First-principles data

Br/ZrN(100) with 1.2 Br atoms nm⁻² adsorbed on the originally clean surface, 0.84 nm² cell / r2SCAN+rVV10 (remark: from a provisional projection) / mean ICOHP of the intact back bonds to N before the modification (surface Zr bonded to 1 Br of the added atoms): -3.69 eV / mean ICOHP of the intact back bonds to N after the modification (surface Zr bonded to 1 Br of the added atoms): -3.36 eV